First-principles data

PtZn8 (I4/mmm), +2% biaxial strain in the (001) plane, other dimensions held
functional: GGA-PBEsol
computed VBM–CBM gap: 0.0 eV

Lu3BiO6 (lutetium bismuth oxide) (R-3, no. 148)
functional: r2SCAN-L
remark: doubtful: it includes the strain energy of another functional's geometry
E_f: -3.1 eV/atom

Na2MgSnCl6 (sodium magnesium tin chloride) (R3, no. 146)
functional: DD-r2SCANH
computed VBM–CBM gap: 5.8 eV

C18H10F3NO6S4 (P-1, no. 2), at 2 GPa
functional: r2SCAN+D3(BJ)
remark: doubtful: the cell isn't fully relaxed
frequency of the lowest Γ-point optical mode (negative values denote imaginary frequencies): 20.39 cm^-1

PtCu6In (P-6m2), at 10 GPa
functional: r²SCAN
N(E) within ~0.2 eV of EF: 0.318 states/eV per atom

Mn5GaAl4 (P4/mmm)
functional: LAK
N(E) within ~0.2 eV of EF: 0.484 states/eV per atom
spin polarisation in the vicinity of the Fermi level: -44.42 %
highest spin moment of any atom: 3.493 Bohr magnetons

Bi2AsSe2 (C2/m), at 8 GPa
functional: rev-vdW-DF2
atomic volume: 24 Å^3/atom

USiS (P4/nmm), +2.4% biaxial strain in the (001) plane, other dimensions held
functional: DFT-LDA
net magnetization: 0.6 μB/atom

In2Hf2O7 (indium hafnium oxide) (C2/m, no. 12), in the Ga2Hf2O7 lattice
functional: v2-sregTM
computed VBM–CBM gap: 1.9 eV

Ga4B3As7 (R3, no. 146)
functional: GGA-PBEsol
atomic volume: 18 Å^3/atom

Ga2Al6N6AsP (Cm, no. 8), +3% [100] uniaxial strain
functional: LAK
remark: doubtful: the gap is so narrow that the bands may be crossed or inverted
computed VBM–CBM gap: 0.1 eV

W5Ge (tungsten germanide) (Cmmm, no. 65)
functional: SevenNet-l3i5 (machine-learned potential)
atomic volume: 16 Å^3/atom